Relaxed structures from a DFT study of Cd on Ga's site at the As core of the 30° Shockley partial in GaAs (F-43m)

They can include metastable forms and reference structures, such as a clean host or a free molecule. Learned potentials proposed many of the starting structures, and made any amorphous part.

The defect in the dipole's cell (As288CdGa287, charge -1), relaxed in r2SCAN:
576
Lattice="21.4436 -19.6645 0.9696 20.3312 19.6645 -0.8532 0 0 16.0337" pbc="T T T"
As 12.512 9.429 -0.364
Ga 28.729 10.244 -0.285
As 17.185 6.118 -0.188
As 24.154 6.124 -0.155
Ga 19.503 6.93 -0.154
Ga 26.46 6.944 -0.206
As 19.487 9.387 -0.166
As 26.431 9.396 -0.209
Ga 14.836 10.224 -0.236
Ga 21.803 10.204 -0.159
As 14.862 12.684 -0.206
Ga 17.232 3.659 -0.121
Ga 24.221 3.671 -0.101
As 21.812 12.661 -0.121
Ga 17.19 13.487 -0.133
Ga 24.124 13.484 -0.147
As 24.163 15.938 -0.063
As 17.251 15.943 -0.044
Ga 19.579 16.773 -0.019
As 12.802 -0.435 0.137
Ga 15.094 0.387 0.069
Ga 26.863 -2.859 0.235
Ga 12.939 -2.875 0.29
As 31.647 -3.582 0.394
Ga 10.708 -6.189 0.497
Ga 31.628 -6.066 0.494
As 10.671 -3.762 0.512
As 8.394 -6.987 0.602
Ga 6.143 -2.893 0.739
Ga 34.003 -2.808 0.862
As 6.257 -0.438 0.903
Ga 3.99 0.415 0.996
As 41.197 -0.428 1.104
Ga 38.918 0.412 1.167
As 4.194 2.872 1.226
As 34.167 -0.366 1.287
Ga 6.554 3.664 1.251
As 6.653 6.134 1.364
Ga 34.492 3.747 1.509
As 34.531 6.188 1.538
Ga 8.999 6.958 1.532
Ga 11.33 10.256 1.612
As 32.192 2.995 1.677
As 13.67 6.093 1.71
Ga 29.91 6.997 1.671
As 29.895 9.433 1.69
As 11.466 2.706 1.791
Ga 13.738 3.614 1.833
Ga 27.68 3.678 1.849
As 27.623 6.134 1.789
Ga 15.992 6.92 1.799
Ga 22.99 6.933 1.85
As 15.996 9.387 1.78
As 22.961 9.385 1.841
Ga 18.318 10.2 1.836
Ga 25.27 10.2 1.805
As 25.263 12.648 1.842
As 18.439 2.851 1.9
As 25.384 2.855 1.908
Ga 20.745 3.665 1.913
As 20.68 6.119 1.856
As 18.338 12.661 1.873
Ga 20.657 13.48 1.892
As 23.221 -0.423 2.044
As 30.045 -0.407 1.953
Ga 18.602 0.401 2.036
Ga 25.52 0.401 2.007
As 20.705 15.937 1.978
Ga 23.02 16.773 1.959
As 16.324 -0.431 2.055
As 18.725 -16.79 2.213
Ga 21.039 -15.96 2.178
As 21.047 -3.69 2.185
Ga 16.414 -2.881 2.198
Ga 23.359 -2.876 2.188
Ga 11.672 0.321 2.22
As 21.113 -13.505 2.255
Ga 16.505 -12.673 2.313
Ga 23.438 -12.69 2.262
As 16.509 -10.224 2.334
As 23.459 -10.231 2.291
Ga 18.818 -9.41 2.29
Ga 25.787 -9.421 2.337
As 18.795 -6.958 2.27
As 25.774 -6.96 2.307
Ga 14.171 -6.169 2.334
Ga 21.107 -6.144 2.255
As 14.128 -3.724 2.268
As 28.055 -3.676 2.283
Ga 30.376 -2.82 2.321
Ga 11.891 -9.469 2.438
As 11.888 -7.044 2.443
Ga 28.098 -6.133 2.378
Ga 32.172 0.655 2.38
As 30.445 -10.23 2.494
As 32.796 -6.929 2.535
Ga 7.238 -6.205 2.63
Ga 9.554 -3.019 2.588
As 7.24 -3.772 2.712
Ga 35.137 -6.151 2.757
As 35.191 -3.692 2.847
Ga 37.546 -2.893 2.939
As 2.802 -0.426 2.965
Ga 0.528 0.418 3.029
Ga 7.358 0.409 2.95
As 9.543 -0.635 3.216
As 37.786 -0.44 3.157
Ga 35.504 0.365 3.259
As 7.773 2.838 3.264
As 35.615 2.853 3.466
Ga 10.192 3.559 3.637
As 10.158 6.059 3.576
Ga 33.384 6.993 3.564
As 12.493 9.396 3.642
Ga 31.086 3.849 3.691
As 31.053 6.263 3.68
Ga 12.487 6.913 3.686
Ga 28.736 10.211 3.721
As 28.844 2.862 3.841
As 17.195 6.123 3.818
Ga 26.462 6.942 3.8
As 19.49 9.389 3.842
As 26.431 9.39 3.798
Ga 14.822 10.209 3.771
Ga 21.805 10.204 3.85
As 14.846 12.676 3.804
As 14.982 2.837 3.857
As 21.918 2.848 3.93
Ga 17.278 3.668 3.898
Ga 24.218 3.667 3.907
As 24.157 6.12 3.852
Ga 19.511 6.934 3.853
As 21.811 12.659 3.886
Ga 17.177 13.481 3.88
Ga 24.123 13.479 3.86
As 24.152 15.931 3.938
Ga 22.057 0.396 4.039
Ga 28.916 0.381 3.978
As 17.233 15.939 3.978
Ga 19.561 16.771 3.997
As 12.978 -0.498 4.14
As 19.763 -0.421 4.059
As 26.631 -0.421 4.055
Ga 15.213 0.393 4.058
As 22.166 -16.787 4.184
Ga 17.577 -15.966 4.235
Ga 24.497 -15.959 4.197
As 17.581 -3.696 4.209
As 24.536 -3.694 4.218
Ga 19.88 -2.873 4.179
As 17.644 -13.509 4.303
As 24.591 -13.501 4.271
Ga 19.957 -12.688 4.267
Ga 26.938 -12.707 4.33
As 19.973 -10.231 4.294
Ga 15.353 -9.416 4.35
Ga 22.291 -9.418 4.291
As 15.333 -6.97 4.335
As 22.273 -6.961 4.27
Ga 17.635 -6.146 4.277
Ga 24.594 -6.15 4.296
Ga 12.998 -2.944 4.295
Ga 26.852 -2.866 4.253
As 13.05 -10.239 4.437
As 26.959 -10.234 4.356
As 29.298 -6.922 4.413
As 31.661 -3.582 4.401
Ga 29.287 -9.396 4.468
Ga 10.74 -6.31 4.475
Ga 31.632 -6.067 4.501
As 10.758 -3.907 4.481
As 8.4 -7.018 4.607
Ga 6.123 -2.89 4.733
Ga 34.04 -2.848 4.857
As 6.168 -0.425 4.908
Ga 32.253 0.65 4.865
Ga 3.926 0.432 4.989
As 41.151 -0.428 5.14
Ga 38.863 0.41 5.215
As 4.229 2.878 5.215
As 34.374 -0.434 5.285
Ga 6.615 3.651 5.276
As 6.65 6.121 5.38
Ga 34.51 3.752 5.488
As 34.538 6.19 5.548
As 32.226 2.975 5.642
Ga 8.998 6.91 5.55
Ga 11.329 10.244 5.62
As 11.437 2.787 5.714
As 13.689 6.116 5.722
Ga 29.906 7.004 5.714
As 29.896 9.437 5.718
As 9.58 -0.642 5.787
Ga 13.749 3.653 5.808
Ga 27.673 3.684 5.829
As 27.619 6.138 5.799
Ga 16.013 6.932 5.806
As 16 9.392 5.786
As 22.966 9.389 5.849
Ga 18.323 10.202 5.843
Ga 25.275 10.205 5.813
As 25.272 12.655 5.846
As 30.241 -0.351 5.949
As 18.457 2.851 5.921
As 25.379 2.855 5.917
Ga 20.759 3.668 5.929
As 20.685 6.122 5.865
Ga 22.995 6.936 5.856
As 18.341 12.659 5.879
Ga 20.659 13.479 5.899
Ga 25.484 0.401 6.044
As 20.709 15.935 5.982
Ga 23.023 16.772 5.96
As 16.334 -0.43 6.09
As 23.197 -0.426 6.071
Ga 11.777 0.363 6.072
Ga 18.613 0.401 6.06
As 18.708 -16.791 6.23
Ga 21.024 -15.96 6.196
As 21.045 -3.691 6.2
Ga 16.427 -2.881 6.213
Ga 23.354 -2.877 6.202
As 21.107 -13.503 6.267
Ga 16.508 -12.669 6.322
Ga 23.433 -12.685 6.275
As 16.509 -10.223 6.348
As 23.457 -10.226 6.302
Ga 18.818 -9.409 6.303
Ga 25.787 -9.417 6.346
As 18.794 -6.958 6.286
As 25.781 -6.953 6.316
Ga 21.105 -6.145 6.268
As 14.146 -3.732 6.301
As 28.076 -3.654 6.29
Ga 30.403 -2.784 6.321
Ga 14.176 -6.176 6.353
Ga 28.107 -6.117 6.389
Ga 9.586 -3.021 6.433
As 30.452 -10.268 6.487
Ga 11.893 -9.467 6.469
As 11.89 -7.041 6.478
As 32.79 -6.939 6.544
Ga 7.246 -6.186 6.626
As 7.26 -3.746 6.692
Ga 35.129 -6.156 6.776
As 35.174 -3.694 6.882
Ga 7.507 0.36 6.863
Ga 37.523 -2.884 6.96
As 2.804 -0.429 6.972
Ga 0.538 0.42 7.036
As 37.698 -0.423 7.211
Ga 35.404 0.443 7.346
As 7.816 2.799 7.283
As 35.593 2.901 7.489
Ga 10.197 3.569 7.638
As 10.167 6.063 7.593
Ga 33.38 6.982 7.579
Ga 31.087 3.73 7.681
As 31.073 6.18 7.683
Ga 12.494 6.919 7.701
As 12.496 9.399 7.652
Ga 28.733 10.247 7.728
As 14.95 2.847 7.85
As 28.815 2.886 7.842
As 17.196 6.125 7.829
Ga 26.462 6.946 7.811
As 26.435 9.398 7.807
Ga 14.828 10.206 7.781
As 14.854 12.669 7.811
Ga 28.998 0.441 7.914
As 21.928 2.85 7.944
Ga 17.26 3.669 7.897
Ga 24.226 3.673 7.918
As 24.157 6.126 7.863
Ga 19.513 6.935 7.863
As 19.491 9.392 7.851
Ga 21.807 10.208 7.857
As 21.816 12.664 7.893
Ga 17.184 13.479 7.885
Ga 24.129 13.488 7.863
As 24.171 15.942 7.936
As 26.698 -0.406 8.033
As 17.246 15.936 7.975
Ga 19.574 16.768 8.002
As 12.856 -0.442 8.131
As 19.751 -0.423 8.087
Ga 15.13 0.397 8.055
Ga 22.042 0.397 8.064
As 22.186 -16.785 8.182
Ga 24.525 -15.96 8.192
As 17.575 -3.695 8.231
As 24.543 -3.686 8.225
Ga 19.875 -2.875 8.196
Ga 17.57 -15.959 8.251
As 17.642 -13.503 8.316
As 24.594 -13.502 8.278
Ga 19.955 -12.685 8.279
Ga 26.938 -12.708 8.345
As 19.974 -10.228 8.305
Ga 22.291 -9.413 8.302
As 22.276 -6.956 8.28
Ga 17.629 -6.146 8.292
Ga 24.597 -6.144 8.302
Ga 12.958 -2.894 8.277
Ga 26.86 -2.855 8.254
As 26.959 -10.238 8.361
Ga 15.349 -9.42 8.365
As 15.327 -6.974 8.356
As 29.298 -6.938 8.416
As 31.645 -3.587 8.412
As 13.043 -10.242 8.464
Ga 29.293 -9.418 8.465
Ga 10.718 -6.193 8.466
Ga 31.626 -6.072 8.51
As 10.693 -3.765 8.464
As 8.401 -6.984 8.609
Ga 6.149 -2.872 8.73
Ga 34.001 -2.812 8.881
As 6.278 -0.414 8.875
Ga 3.996 0.414 8.965
As 41.185 -0.433 9.142
Ga 38.907 0.41 9.197
As 4.242 2.868 9.216
As 34.165 -0.37 9.308
Ga 6.626 3.633 9.289
As 6.658 6.112 9.382
Ga 34.49 3.748 9.534
As 34.532 6.188 9.568
Ga 9.002 6.915 9.569
Ga 11.331 10.246 9.631
As 9.438 -0.572 9.722
As 11.42 2.793 9.696
As 32.191 2.995 9.697
As 13.687 6.119 9.736
Ga 29.911 7.01 9.69
As 29.893 9.449 9.711
Ga 13.732 3.654 9.816
As 27.625 6.141 9.807
Ga 16.012 6.934 9.819
As 16.001 9.395 9.799
Ga 25.274 10.21 9.819
As 18.447 2.851 9.918
As 25.387 2.859 9.929
Ga 20.751 3.667 9.931
Ga 27.682 3.684 9.869
As 20.683 6.121 9.875
Ga 22.992 6.937 9.867
As 22.965 9.39 9.857
Ga 18.325 10.207 9.852
As 18.344 12.666 9.89
As 25.271 12.659 9.852
Ga 20.665 13.485 9.907
As 30.046 -0.407 9.969
Ga 25.52 0.405 10.029
As 20.721 15.942 9.993
Ga 23.042 16.777 9.965
As 16.265 -0.42 10.097
As 23.223 -0.422 10.071
Ga 11.613 0.351 10.102
Ga 18.561 0.4 10.067
As 18.72 -16.792 10.229
Ga 21.032 -15.96 10.191
As 21.048 -3.69 10.211
Ga 16.394 -2.87 10.221
Ga 23.359 -2.874 10.21
As 21.112 -13.505 10.273
Ga 16.504 -12.671 10.337
Ga 23.435 -12.687 10.283
As 23.457 -10.229 10.308
Ga 18.818 -9.409 10.314
As 18.795 -6.956 10.296
As 25.774 -6.959 10.322
Ga 21.107 -6.143 10.278
As 14.104 -3.703 10.294
As 28.054 -3.675 10.297
Ga 30.375 -2.82 10.337
As 16.509 -10.222 10.361
Ga 25.785 -9.42 10.351
Ga 14.154 -6.148 10.355
Ga 28.097 -6.132 10.39
Ga 32.171 0.655 10.399
As 30.453 -10.264 10.495
Ga 11.873 -9.406 10.472
As 11.849 -6.961 10.484
Ga 9.533 -2.857 10.467
As 32.795 -6.937 10.55
Ga 7.244 -6.181 10.633
As 7.261 -3.749 10.696
Ga 35.136 -6.156 10.774
As 35.191 -3.696 10.864
Ga 7.582 0.387 10.923
Ga 37.546 -2.897 10.96
As 2.855 -0.423 10.97
Ga 0.563 0.414 11.047
As 37.782 -0.444 11.184
Ga 35.502 0.362 11.28
As 7.797 2.832 11.317
As 35.619 2.849 11.484
Ga 10.193 3.582 11.632
As 10.163 6.077 11.611
Ga 33.377 7.017 11.582
Ga 31.088 3.855 11.71
As 31.053 6.271 11.698
Ga 12.49 6.923 11.717
As 12.497 9.405 11.663
Ga 28.738 10.242 11.738
As 14.953 2.85 11.848
As 17.191 6.122 11.839
Ga 26.465 6.955 11.817
As 26.434 9.406 11.815
Ga 14.827 10.215 11.792
As 14.852 12.681 11.822
As 21.917 2.851 11.95
As 28.846 2.866 11.859
Ga 17.259 3.664 11.898
Ga 24.218 3.671 11.926
As 24.16 6.126 11.87
Ga 19.508 6.934 11.871
As 19.492 9.39 11.858
Ga 21.807 10.207 11.866
As 21.818 12.663 11.902
Ga 17.183 13.485 11.898
Ga 24.131 13.486 11.874
Ga 28.918 0.384 11.994
As 17.245 15.943 11.995
As 24.174 15.94 11.951
Ga 19.577 16.773 12.013
As 12.773 -0.452 12.144
As 19.742 -0.419 12.079
As 26.635 -0.42 12.071
Ga 15.06 0.4 12.081
Ga 22.042 0.398 12.058
As 22.177 -16.788 12.181
Ga 24.508 -15.964 12.18
As 17.562 -3.686 12.231
As 24.539 -3.695 12.235
Ga 19.865 -2.871 12.199
Ga 17.579 -15.968 12.253
As 17.648 -13.51 12.321
As 24.598 -13.505 12.281
Ga 19.959 -12.689 12.286
Ga 26.942 -12.704 12.347
As 19.977 -10.233 12.311
Ga 22.294 -9.418 12.31
As 22.276 -6.962 12.288
Ga 17.624 -6.137 12.295
Ga 24.596 -6.15 12.312
Ga 12.928 -2.887 12.294
Ga 26.854 -2.866 12.269
As 26.961 -10.232 12.363
Ga 15.347 -9.4 12.369
As 15.318 -6.953 12.356
As 29.3 -6.924 12.417
As 31.661 -3.582 12.415
As 13.038 -10.206 12.457
Ga 29.291 -9.398 12.467
Ga 10.68 -6.117 12.498
Ga 31.633 -6.067 12.515
As 10.629 -3.667 12.504
As 8.391 -6.981 12.624
Ga 6.158 -2.901 12.735
Ga 34.039 -2.848 12.873
As 6.335 -0.45 12.872
Ga 32.251 0.652 12.882
Ga 4.05 0.416 12.975
As 41.177 -0.426 13.155
Ga 38.882 0.41 13.23
As 4.21 2.875 13.202
As 34.369 -0.434 13.304
Ga 6.559 3.675 13.28
As 6.659 6.143 13.388
Ga 34.512 3.753 13.5
As 11.429 2.777 13.637
As 34.54 6.192 13.554
Ga 9.006 6.958 13.585
Ga 11.332 10.259 13.64
As 32.229 2.977 13.658
Ga 29.907 7.017 13.729
As 29.891 9.453 13.733
Ga 13.706 3.634 13.799
Ga 27.674 3.688 13.845
As 13.675 6.111 13.75
As 27.621 6.145 13.815
Ga 15.997 6.928 13.826
As 16.001 9.392 13.805
Ga 25.274 10.21 13.831
As 18.433 2.851 13.931
As 25.38 2.857 13.934
Ga 20.742 3.664 13.943
As 20.679 6.119 13.883
Ga 22.991 6.936 13.874
As 22.964 9.39 13.866
Ga 18.323 10.203 13.859
As 18.347 12.662 13.896
As 25.27 12.661 13.868
Ga 20.666 13.484 13.915
As 30.242 -0.351 13.965
As 20.726 15.941 13.999
Ga 23.047 16.778 13.979
As 16.259 -0.418 14.095
As 23.199 -0.426 14.08
Ga 11.523 0.372 14.102
Ga 18.558 0.4 14.065
Ga 25.486 0.402 14.058
As 18.721 -16.792 14.242
Ga 21.04 -15.964 14.205
As 21.043 -3.691 14.212
Ga 16.384 -2.868 14.225
Ga 23.353 -2.877 14.216
As 21.114 -13.507 14.281
Ga 16.51 -12.667 14.335
Ga 23.44 -12.691 14.289
As 23.463 -10.231 14.316
Ga 18.82 -9.408 14.317
As 18.794 -6.957 14.296
As 25.784 -6.953 14.33
Ga 21.105 -6.144 14.282
As 14.09 -3.696 14.306
As 28.079 -3.657 14.304
Ga 30.405 -2.784 14.336
As 16.511 -10.22 14.358
Ga 25.792 -9.417 14.359
Ga 14.15 -6.142 14.365
Ga 28.111 -6.121 14.399
As 30.449 -10.231 14.491
Ga 11.871 -9.402 14.473
As 11.845 -6.957 14.48
As 32.794 -6.927 14.56
Ga 9.531 -2.837 14.582
Ga 7.243 -6.172 14.652
As 7.256 -3.736 14.73
Ga 35.134 -6.149 14.792
As 35.179 -3.689 14.897
Ga 7.412 0.396 14.937
Ga 37.529 -2.881 14.974
As 2.881 -0.421 14.972
Ga 0.593 0.415 15.038
As 37.703 -0.42 15.221
As 9.605 -0.53 15.253
As 7.619 2.803 15.273
Ga 35.408 0.445 15.357
As 35.6 2.903 15.499
As 10.161 6.167 15.607
Ga 33.38 6.982 15.577
Cd 10.104 3.54 15.716
Ga 31.087 3.73 15.695
As 31.073 6.18 15.694
Ga 12.471 6.955 15.716
Ga 28.999 0.44 15.929
As 14.92 2.836 15.863
As 28.815 2.885 15.856
As 26.699 -0.409 16.047
As 21.92 2.849 15.957
As 19.747 -0.423 16.076
Ga 22.039 0.395 16.066
As 22.19 -16.788 16.197
Ga 24.525 -15.969 16.204
As 17.567 -3.694 16.227
As 24.545 -3.689 16.239
Ga 19.869 -2.875 16.202
Ga 17.58 -15.96 16.264
As 17.645 -13.503 16.328
As 24.6 -13.508 16.292
Ga 19.959 -12.687 16.292
As 19.977 -10.23 16.317
Ga 22.296 -9.416 16.316
As 22.279 -6.958 16.293
Ga 17.627 -6.145 16.298
Ga 24.6 -6.146 16.318
Ga 26.939 -12.7 16.354
As 13.042 -10.241 16.444
As 26.961 -10.23 16.377
Ga 15.348 -9.417 16.371
As 15.324 -6.97 16.352
As 29.298 -6.928 16.434
Ga 29.294 -9.405 16.482
